Ag2SnSbS4 in Pmn2_1, 119Sn Mössbauer spectrum; r2SCAN+rVV10; δ_IS (Sn, rel. to CaSnO3 or SnO2) 3.19 mm/s; quadrupolar splitting for Sn 0.60 mm/s; V_zz(Sn) -7.24 ×10²¹ V/m²; electric field gradient asymmetry η at the tin nucleus 0.21
TiRh8Sn2 in Immm, 119Sn Mössbauer spectrum; r2SCAN; δ_IS (Sn, rel. to CaSnO3 or SnO2) 1.59 mm/s; quadrupolar splitting for Sn 0.90 mm/s; V_zz(Sn) -10.8 ×10²¹ V/m²; electric field gradient asymmetry η at the tin nucleus 0.09
BaCu2SnSeS3 in P1, 119Sn Mössbauer spectrum; r2SCAN+rVV10; δ_IS (Sn, rel. to CaSnO3 or SnO2) 1.57 mm/s; quadrupolar splitting for Sn -0.30 mm/s; V_zz(Sn) 3.52 ×10²¹ V/m²; electric field gradient asymmetry η at the tin nucleus 0.41
C8H17Cl4N3O4Sn in Ima2, 119Sn Mössbauer spectrum; r2SCAN+rVV10; δ_IS (Sn, rel. to CaSnO3 or SnO2) 0.52 mm/s; quadrupolar splitting for Sn 0.20 mm/s; V_zz(Sn) -2.34 ×10²¹ V/m²; electric field gradient asymmetry η at the tin nucleus 0.51
Sc8Ag2Sn in C2/m, 119Sn Mössbauer spectrum; r2SCAN; δ_IS (Sn, rel. to CaSnO3 or SnO2) 1.66 mm/s; quadrupolar splitting for Sn -0.59 mm/s; V_zz(Sn) 6.28 ×10²¹ V/m²; electric field gradient asymmetry η at the tin nucleus 0.91
Ba2Ga3Sn in Fmmm, 119Sn Mössbauer spectrum; r2SCAN; δ_IS (Sn, rel. to CaSnO3 or SnO2) 1.87 mm/s; quadrupolar splitting for Sn 0.92 mm/s; V_zz(Sn) -11.0 ×10²¹ V/m²; electric field gradient asymmetry η at the tin nucleus 0.15
Au7Al2Sn2 in P-1, 119Sn Mössbauer spectrum; r2SCAN; δ_IS (Sn, rel. to CaSnO3 or SnO2) 2.53 mm/s; quadrupolar splitting for Sn -0.52 mm/s; V_zz(Sn) 5.60 ×10²¹ V/m²; electric field gradient asymmetry η at the tin nucleus 0.87
orthorhombic Ca2Sn, 119Sn Mössbauer spectrum; r2SCAN; δ_IS (Sn, rel. to CaSnO3 or SnO2) 1.81 mm/s; quadrupolar splitting for Sn -0.19 mm/s; V_zz(Sn) 2.20 ×10²¹ V/m²; electric field gradient asymmetry η at the tin nucleus 0.49
Sr3Mg2Au3Sn in Amm2, 119Sn Mössbauer spectrum; r2SCAN; δ_IS (Sn, rel. to CaSnO3 or SnO2) 2.07 mm/s; quadrupolar splitting for Sn 0.74 mm/s; V_zz(Sn) -7.99 ×10²¹ V/m²; electric field gradient asymmetry η at the tin nucleus 0.85
Pt4Sn12Bi in Im-3, 119Sn Mössbauer spectrum; r2SCAN; δ_IS (Sn, rel. to CaSnO3 or SnO2) 2.33 mm/s; quadrupolar splitting for Sn -1.38 mm/s; V_zz(Sn) 14.6 ×10²¹ V/m²; electric field gradient asymmetry η at the tin nucleus 0.95
C15H16Cl4S2Sn in C2/c, 119Sn Mössbauer spectrum; r2SCAN+rVV10; δ_IS (Sn, rel. to CaSnO3 or SnO2) 0.96 mm/s; quadrupolar splitting for Sn 0.43 mm/s; V_zz(Sn) -5.14 ×10²¹ V/m²; electric field gradient asymmetry η at the tin nucleus 0.23
Ti4ZnSn in C2/m, 119Sn Mössbauer spectrum; r2SCAN; δ_IS (Sn, rel. to CaSnO3 or SnO2) 1.65 mm/s; quadrupolar splitting for Sn 0.35 mm/s; V_zz(Sn) -4.11 ×10²¹ V/m²; electric field gradient asymmetry η at the tin nucleus 0.46